Calculated properties

compound	space group	system	theory	remark	result
monoclinic Sr2CrNbO6	No. 12	nitrogen substituting for oxygen (NO) (5-fold site), site fraction 1/18	r²SCAN	not the ground state	total spin moment ms of the cell 8 Bohr magnetons; maximum local spin moment 2.433 Bohr magnetons
HoOH	F-43m	N substituting for O, 25% N	r²SCAN	-	total spin moment ms of the cell 17 Bohr magnetons; maximum local spin moment 3.966 Bohr magnetons
hexagonal plutonium sesquioxide	-	neutral oxygen vacancy (VO) (4-fold site), 30-atom simulation cell	PBEsol	-	total spin moment ms of the cell 62 Bohr magnetons; maximum local spin moment 4.315 Bohr magnetons
ilmenite-type calcium stannate	-	copper substituting for calcium (CuCa), site fraction 1/8	r²SCAN+rVV10	-	total spin moment ms of the cell 1 Bohr magnetons; maximum local spin moment 0.662 Bohr magnetons
monoclinic Sr2ZnNSb	No. 11	neutral antimony on the zinc site (SbZn), 30-atom simulation cell	PBEsol	doubtful: the moment doesn't fit the electron count, so bands are partly filled on this k-mesh	total spin moment ms of the cell 0.675 Bohr magnetons; maximum local spin moment 0.094 Bohr magnetons
rhombohedral RuCo3Ge3Si	No. 146	neutral silicon on the ruthenium site (SiRu), 32-atom simulation cell	r²SCAN	doubtful	total spin moment ms of the cell 1.602 Bohr magnetons
cubic indium germanate	-	copper substituting for germanium (CuGe), site fraction 1/8	r²SCAN+D3(BJ)-ATM	-	total spin moment ms of the cell 1 Bohr magnetons; maximum local spin moment 0.483 Bohr magnetons
Cd3Hg2SeTe4	R3m	As substituting for Te (next to 1 Cd and 3 Hg), 1 in 16	PBEsol	doubtful	total spin moment ms of the cell 0.464 Bohr magnetons; maximum local spin moment 0.039 Bohr magnetons